DFT-PBEsol run on Pt2Ni3Al5 (#12), +1.5% (001) biaxial strain finished: average volume per atom = 13.1 A^3/atom
HSE06+D3(BJ) run on C26H26Br2N2Te3 (P-1) finished: heat of formation = 0.04 eV atom⁻¹
HSEsol run on HgIn4P4S (#160) finished: theoretical energy gap = 1.04 eV
WC run on NaScRuH6 (F-43m) finished: average volume per atom = 8.3 A^3/atom
DFT-HSE06 run on manganese carbonate (#13), spin spiral, turn angle 120° finished: net spin moment = 0.00 Bohr magnetons per atom
r2SCAN50 run on MoTlOCl4 (C2), +3% uniaxial strain along [001], other dimensions held finished: net spin moment = 0.14 Bohr magnetons per atom
OFR2 run on TiSn2NbSe8 (#156), -3% (0001) biaxial strain, out-of-plane dimension fixed finished: electronic density of states near the Fermi level (within about 0.4 eV) = 0.288 states/eV per atom
HSE06+D3 run on C6H18Cl4P2Si (P21/c) finished: unit-cell edge length a = 6.547 angstrom, cell length b = 8.179 angstrom, unit cell dimension c = 13.12 angstrom, crystal density = 1.557 g/cm³, average distance from each atom to its closest neighbor = 1.317 angstrom, lattice angle β of the conventional cell = 102.0 degrees
DFT-PBEsol run on MnCu5Al (#123) (remark: not the ground state) finished: heat of formation = 0.16 eV atom⁻¹
DFT-PBEsol run on Ga7NP3As3 (#160), under 3 GPa pressure finished: theoretical energy gap = 0.00 eV
AM05 run on V3C (#63) finished: theoretical energy gap = 0.00 eV
MACE-MPA-0 (machine-learned potential) run on ZrMnPd6 (P4/mmm) finished: isotropic shear modulus μ (Hill approximation) = 70.94 GPa, isotropic Young's modulus in the Voigt–Reuss–Hill (VRH) scheme = 184.7 GPa, second-order elastic constant C11 = 263.4 GPa, second-order elastic constant C12 = 77.40 GPa, second-order elastic constant C13 = 123.3 GPa, second-order elastic constant C33 = 224.5 GPa